PBEsol + transition-state theory with r2SCAN vibrations predicts that Al on Ir's site paired with one Ir vacancy in Al$_3$Ir in P6$_3$/mmc, hexagonal (remark: the same calculation in r2SCAN missed its lab check on diffusion in compounds; its lowest form is Al vacancy plus 2 × Al on Ir's site; a lower path may exist; may depend on the cell's size; may not be converged with the cell's size; the crystal distorts easily, so it may depend on the cell; an unusually large prefactor, for which the harmonic approximation is untested) has a log10 of the defect's own diffusion coefficient in cm²/s at 300 °C (along c) of -28.6. PBEsol + transition-state theory with r2SCAN vibrations predicts that the Mo vacancy on the Mo/Si-terminated (110) surface of C11b MoSi$_2$ (ideal truncation of the bulk crystal) (remark: the same calculation in r2SCAN missed its lab check on pure metals' adatoms; a lower path may exist; this ideal face wouldn't be stable in equilibrium) has a log10 of the defect's own diffusion coefficient in cm²/s at 300 °C (along [-110]) of -22.8.